DFT results

At the r2SCAN level, monoclinic Sr4Pt2Cu6PbAs7 (space group Cm, no. 8) (intermediate pair configuration) (remark: doubtful: the cells may differ in a second way, such as a distortion that only some of them made, so their differences needn't come from the stated change) shows a pair association energy (negative favors association) of -0.254 eV.
According to r2SCAN, triclinic Ag4Hg2Sn2S5ClSe2 (space group P1, no. 1) (intermediate pair configuration) (remark: doubtful) has a pair association energy (negative favors association) of -0.810 eV.
According to LDA, CdIn7P4As3Sb (space group P1) (far pair) (remark: doubtful: it includes the strain energy of another functional's geometry) has a pair association energy (negative favors association) of 0.293 eV.
At the MACE-MPA-0 (machine-learned potential) level, orthorhombic Sr4Mg2In6Al7Cd (space group Amm2, no. 38) (intermediate pair configuration) shows a pair association energy (negative favors association) of 0.006 eV.